Compound & Space group & Functional & Cell volume per atom [Å³/atom] \\
\hline
rhombohedral MnLiF$_3$ & R3 & r2SCAN & 11.2 \\